Computed values

| Crystal | Case | Theory | Remark | Result |
|---|---|---|---|---|
| Si–O bond cleavage in Si(OSiH₃)₂(OH)-OSiH₃ (a cluster model of SiO₂) by F⁻ in aqueous solution | 3 further explicit waters, etchant at 1 mol/L, associative path | ωB97M-V/SMD//B3LYP-D4 | this method missed its lab check | ΔG of the reactant complex vs. separated reactants (25 °C) 20.8 kJ mol⁻¹; ΔG of TS1 for Si-F bond formation at 25 °C with respect to the separate reactants 31.4 kJ mol⁻¹; relative Gibbs energy of the intermediate adduct (25 °C, separated reactants taken as zero) 22.8 kJ mol⁻¹; Gibbs free energy of TS2 (Si–O bond cleavage) relative to the separated reactants at 25 °C 73.8 kJ mol⁻¹; product-complex free energy at 25 °C, referenced to the free reactants 31.3 kJ mol⁻¹ |
| aqueous cleavage of the Si-O bond of SiF3-OAs(OH)2 (a cluster model of arsenic-doped oxide) by acid hydrolysis with H3O⁺ | 3 further explicit waters, etchant at 1 mol/L, associative path | LC-ωPBE-D3(BJ)/SMD//B3LYP-D4 | this method missed its lab check; probably too high, as the hydronium must stay beside the bond | ΔG of the reactant complex vs. separated reactants (25 °C) 37.6 kJ mol⁻¹; ΔG of TS1 for Si-O bond formation at 25 °C with respect to the separate reactants 51.8 kJ mol⁻¹; ΔG(INT1, adduct) at 25 °C relative to separated reactants 40.5 kJ mol⁻¹; Gibbs free energy of the second transition state (H transfer) relative to the separated reactants at 25 °C 56.1 kJ mol⁻¹; Gibbs free energy of the second intermediate (adduct) relative to the separated reactants at 25 °C 51.0 kJ mol⁻¹; ΔG(INT3, adduct) vs. separated reactants at 25 °C 43.5 kJ mol⁻¹ |
| aqueous cleavage of the Si-N bond of Si(OPO(OH)2)(OH)2-NHSiH3 (a cluster model of nitride in phosphoric acid) by OH⁻ | 3 further explicit waters, etchant at 1 mol/L, associative path | r²SCAN-D4/SMD//B3LYP-D4 | this method missed its lab check | ΔG of the reactant complex vs. separated reactants (25 °C) -97.8 kJ mol⁻¹; free energy of TS1 (Si–O formation with H transfer) relative to the isolated reactants at 25 °C -39.2 kJ mol⁻¹; relative Gibbs energy of the intermediate adduct (25 °C, separated reactants taken as zero) -96.4 kJ mol⁻¹; Gibbs free energy of TS2 (Si–N bond cleavage) relative to the separated reactants at 25 °C -80.3 kJ mol⁻¹; product-complex free energy at 25 °C, referenced to the free reactants -126.2 kJ mol⁻¹ |
| aqueous cleavage of the Ti-N bond of Ti(OOH)(OH)2-NHTi(OH)3 (a cluster model of titanium nitride in peroxide) by acid hydrolysis with H3O⁺ | 3 further explicit waters, etchant at 1 mol/L, hydrolysis | ωB97M-V/SMD//B3LYP-D4 | this method missed its lab check; includes the metal's uptake of water; the metal may hold too few waters; forms with a further bridge, which can be much lower, were left out | ΔG of the reactant complex vs. separated reactants (25 °C) -15.4 kJ mol⁻¹; relative Gibbs free energy of the Ti–N cleavage TS at 25 °C (separated reactants = 0) 22.5 kJ mol⁻¹; product-complex free energy at 25 °C, referenced to the free reactants -72.5 kJ mol⁻¹ |
| Si-O bond breaking by HCl in the water-solvated Si(CH₃)₃-OSiH₃ cluster model of a low-permittivity organosilicate | 3 further explicit waters, etchant at 1 mol/L, its parts already together, direct path with no adduct | LC-ωPBE-D3(BJ)/SMD//B3LYP-D4 | this method missed its lab check | ΔG of the reactant complex vs. separated reactants (25 °C) 24.7 kJ mol⁻¹; ΔG(25 °C) for separated reactants → TS (Si–O cleavage with Si–Cl formation and 2 H transfers) 91.7 kJ mol⁻¹; product-complex free energy at 25 °C, referenced to the free reactants 44.2 kJ mol⁻¹ |
| the aqueous cleavage of the Si-Si bond of Si(OH)3-SiH3 (a cluster model of silicon) by HF2⁻ | 1 further explicit water, etchant at 1 mol/L, associative path | DLPNO-CCSD(T)/CBS//B3LYP-D4 plus ωB97M-V/SMD solvation | this method missed its lab check; with so few waters the separated reactants lie too high, so the etchant seems too reactive | ΔG of the reactant complex vs. separated reactants (25 °C) 8.9 kJ mol⁻¹; ΔG of TS1 for Si-F bond formation at 25 °C with respect to the separate reactants 47.5 kJ mol⁻¹; relative Gibbs energy of the intermediate adduct (25 °C, separated reactants taken as zero) 24.1 kJ mol⁻¹; G(TS2) − G(separated reactants) for Si–Si breaking with 3 H transfers at 25 °C 51.4 kJ mol⁻¹; product-complex free energy at 25 °C, referenced to the free reactants -105.6 kJ mol⁻¹ |
| splitting in aqueous solution, by the F⁻ anion with the NH₄⁺ cation, of the Si–N bond in the Si(NH₂)₂F-NHSiH₃ cluster used to model silicon nitride | 3 further explicit waters, etchant at 1 mol/L, its parts already together, associative path | LC-ωPBE-D3(BJ)/SMD//B3LYP-D4 | this method missed its lab check | ΔG of the reactant complex vs. separated reactants (25 °C) 22.2 kJ mol⁻¹; ΔG of TS1 for Si-F bond formation at 25 °C with respect to the separate reactants 34.3 kJ mol⁻¹; ΔG(INT1, adduct) at 25 °C relative to separated reactants 13.2 kJ mol⁻¹; Gibbs free energy of the second transition state (H transfer) relative to the separated reactants at 25 °C 30.5 kJ mol⁻¹; Gibbs free energy of the second intermediate (adduct) relative to the separated reactants at 25 °C 24.7 kJ mol⁻¹; Gibbs free energy of TS3 (Si-N bond cleavage) relative to the separated reactants at 25 °C 35.8 kJ mol⁻¹ |
| the aqueous cleavage of the Y-O bond of Y(OH)2(H2O)-OY(OH)2(H2O) (a cluster model of Y2O3) by HF with H3O⁺ | 3 further explicit waters, etchant at 1 mol/L, its parts already together, a path on which the metal first binds the new group | r²SCAN-D4/SMD//B3LYP-D4 | this method missed its lab check; includes the metal's uptake of water; the metal may hold too few waters; forms with a further bridge, which can be much lower, were left out | ΔG of the reactant complex vs. separated reactants (25 °C) -173.7 kJ mol⁻¹; ΔG of TS1 for Y-F bond formation at 25 °C with respect to the separate reactants -154.1 kJ mol⁻¹; Gibbs free energy at 25 °C of intermediate Int1 (after the metal binds a new ligand other than water, before bond cleavage) referenced to the infinitely separated reactants -183.0 kJ mol⁻¹; free energy of the second transition state (2 hydrogen transfers) with respect to the isolated reactants at 25 °C -165.6 kJ mol⁻¹; G(INT2) − G(separated reactants) at 25 °C (bond intact, new non-aqua ligand on the metal) -160.2 kJ mol⁻¹; product-complex free energy at 25 °C, referenced to the free reactants -154.5 kJ mol⁻¹ |
| reaction of HF with Zr(OH)₃–OZr(OH)₃ (model compound for ZrO₂) that cleaves the Zr–O linkage in aqueous solution | 3 further explicit waters, etchant at 1 mol/L, a path on which the metal first binds the new group | ωB97M-V/SMD//B3LYP-D4 | this method missed its lab check; includes the metal's uptake of water; the metal may hold too few waters; forms with a further bridge, which can be much lower, were left out | ΔG of the reactant complex vs. separated reactants (25 °C) -71.3 kJ mol⁻¹; ΔG of TS1 for Zr-F bond formation at 25 °C with respect to the separate reactants -56.0 kJ mol⁻¹; relative Gibbs energy ΔG of the intermediate (bond uncleaved, incoming non-water group bound to the metal, 25 °C, separated reactants as zero) -127.6 kJ mol⁻¹; Gibbs free energy of TS2 (Zr–O bond cleavage) relative to the separated reactants at 25 °C -72.5 kJ mol⁻¹; product-complex free energy at 25 °C, referenced to the free reactants -91.5 kJ mol⁻¹ |
| H₃PO₄-assisted hydrolysis of the Si-F bond of Si(SiH₃)₃-F (cluster model of halogen-etched Si) in water | 3 further explicit waters, etchant at 1 mol/L, direct path with no adduct | r²SCAN-D4/SMD//B3LYP-D4 | this method missed its lab check | ΔG of the reactant complex vs. separated reactants (25 °C) 25.0 kJ mol⁻¹; ΔG(25 °C) for separated reactants → TS (Si–F cleavage with Si–O formation and 4 H transfers) 68.8 kJ mol⁻¹; product-complex free energy at 25 °C, referenced to the free reactants 19.9 kJ mol⁻¹ |
| reaction of H₂O₂ with TaO(OH)₂–OTaO(OH)₂ (model compound for Ta₂O₅) in water that cleaves the Ta–O linkage but not the reagent's O–O bond | 3 further explicit waters, etchant at 1 mol/L, a path on which the metal first binds the new group | ωB97M-V/SMD//B3LYP-D4 | this method missed its lab check; includes the metal's uptake of water; the metal may hold too few waters; forms with a further bridge, which can be much lower, were left out | ΔG of the reactant complex vs. separated reactants (25 °C) -68.1 kJ mol⁻¹; ΔG of TS1 for Ta-O bond formation at 25 °C with respect to the separate reactants -51.2 kJ mol⁻¹; Gibbs free energy at 25 °C of intermediate Int1 (after the metal binds a new ligand other than water, before bond cleavage) referenced to the infinitely separated reactants -54.4 kJ mol⁻¹; G(INT2) − G(separated reactants) at 25 °C (bond intact, new non-aqua ligand on the metal) -75.4 kJ mol⁻¹; ΔG(TS3) vs. separated reactants (Ta–O formation, H transfer, 25 °C) -53.0 kJ mol⁻¹; G_rel of intermediate 3 (bond intact, new non-H2O ligand on metal, zero at separated reactants, 25 °C) -105.4 kJ mol⁻¹ |
| the aqueous oxidation of the Si-Si bond of Si(OH)3-SiH2OH (a cluster model of silicon) by HO2⁻ | 3 further explicit waters, etchant at 1 mol/L, multistep oxidation | r²SCAN-D4/SMD//B3LYP-D4 | this method missed its lab check | ΔG of the reactant complex vs. separated reactants (25 °C) -25.4 kJ mol⁻¹; ΔG for forming the first intermediate from the separated reactants at 25 °C, prior to bond cleavage -14.5 kJ mol⁻¹; Gibbs energy of the second transition state relative to the separated reactants (Si-O forms and Si-O breaks, 25 °C) 4.7 kJ/mol; Gibbs free energy of the second intermediate (adduct) relative to the separated reactants at 25 °C -13.5 kJ mol⁻¹; Gibbs energy of the third transition state relative to the separated reactants (Si-O forms, Si-Si breaks, O-O breaks and H transfer, 25 °C) -21.4 kJ/mol; product-complex free energy at 25 °C, referenced to the free reactants -601.4 kJ mol⁻¹ |